Compound, Space group, System, Theory, Remark, Result
cubic NbRhCo4, F-43m, -, r2SCAN, -, lattice parameter along the a axis 6.673 angstrom; density 9.646 g/cm3; average distance from each atom to its closest neighbor 2.493 angstrom
hexagonal MnGeN2, P63/mmc, -, PBEsol, -, transverse sound velocity vt of the polycrystalline aggregate 4.082 km/s; θD^el 618.6 K
monoclinic Ir3Al5, P2/m, -, rev-vdW-DF2, -, theoretical bandgap 0.00 eV
hexagonal Ni6Ge2Si, P-6, -, PBEsol, -, volume 11.3 Å^3/atom
tetragonal Co4Zn, I4/m, at 12 GPa, PET-OMat-S (machine-learned potential), -, min. optical phonon freq. at Γ (imag. as negative) 196.9 cm-1
orthorhombic NbMoB2, Pmc21, -, PET-OMat-S (machine-learned potential), -, volume 11.0 Å^3/atom
Y4C2SbAs, P-6m2, -, r2SCAN, -, volume 21.3 Å^3/atom
Ag2WTe4, I-42m, -, LDA, -, formation energy from the elements 0.08 eV/atom
tetragonal Fr2K2OI2, I4/mmm, -, PBE0-1/3, -, volume 42.1 Å^3/atom
hexagonal LaNiCuSi, P-6m2, -, PBEsol, -, formation energy from the elements -0.54 eV/atom
rhombohedral SrCaS2, R-3m, -, PBEsol, -, electron effective mass m* 0.40 m₀
orthorhombic InGaAl3N5, Imm2, -, r2SCAN, doubtful, direction-averaged hole mass mh (harmonic mean) 0.622 m₀
monoclinic FeGe3Se2Te2, Cm, -, PET-OMat-S (machine-learned potential), not the ground state; without LO-TO splitting, highest-frequency Γ mode without LO–TO splitting 181 cm-1
monoclinic LuBS3, C2/m, -, PET-OMAD-S (machine-learned potential), -, incompressibility 67 GPa
trigonal BaMg5P4, P-3m1, -, r2SCAN, without LO-TO splitting, highest-frequency Γ mode without LO–TO splitting 358 cm-1
rhombohedral Ba2CuO2I, R-3m, -, GW (G0W0 from r2SCAN), -, theoretical bandgap 3.41 eV
tetragonal Sc6CoNi3Zn2, I4mm, "(001)-plane biaxial strain: +1.6%, cell clamped out of plane", MACE-MPA-0 (machine-learned potential), -, min. optical phonon freq. at Γ (imag. as negative) 57.81 cm-1
Ge4PbC3, P3m1, on the lattice of Ge4SnC3, MACE-MPA-0 (machine-learned potential), -, min. optical phonon freq. at Γ (imag. as negative) 36.01 cm-1
rhombohedral LiRuCl6, R-3, -, SevenNet-l3i5 (machine-learned potential), not the ground state, incompressibility 12 GPa
rhombohedral ZnGePAs, R3m, -, PBEsol, -, min. optical phonon freq. at Γ (imag. as negative) 64.32 cm-1
BaCaZn2Al2, P-3m1, -, r2SCAN, -, volume 25.2 Å^3/atom
trigonal Ca2Li3, P-3m1, -, HSE06, without LO-TO splitting, highest-frequency Γ mode without LO–TO splitting 383 cm-1
tetragonal Sc2Y, I4/mmm, -, r2SCAN, -, min. optical phonon freq. at Γ (imag. as negative) 121.5 cm-1
SrPt5, P6/mmm, "+2.4% biaxial strain in the (10-10) plane, other dimensions held", PBEsol, without LO-TO splitting, highest-frequency Γ mode without LO–TO splitting 195 cm-1
trigonal HfMoS3Te, P3m1, -, rVV10, -, single-crystal elastic constant C33 48.52 GPa; single-crystal elastic constant C44 9.54 GPa; ν (Hill average) 0.252
rhombohedral NaGaO2, R-3m, -, r2SCAN, -, formation energy from the elements -1.74 eV/atom
rhombohedral BaSrCuZn, R3m, -, PBEsol, -, incompressibility 19 GPa
trigonal CsIrSe2, P-3m1, lattice parameters set to CsIrS2 values, r2SCAN+D3(BJ)-ATM, without LO-TO splitting, highest-frequency Γ mode without LO–TO splitting 246 cm-1
rhombohedral Cd7STe6, R-3m, -, r2SCAN+rVV10+SOC, doubtful, DOS within ~0.4 eV of EF 0.329 states/eV per atom
hexagonal Na3Ca3AsSb2, P-62m, -, PBEsol, -, formation energy from the elements -0.81 eV/atom
2H-Ag, -, -, GFN1-xTB (tight binding), -, min. optical phonon freq. at Γ (imag. as negative) 63.97 cm-1
monoclinic In4Se5S, Cm, "under uniaxial strain of +2.4% in the [010] direction, other dimensions fixed", rVV10, -, E(ε) − E(0) 3.893 meV/atom; σ_uniaxial (tensile > 0) 1.901 GPa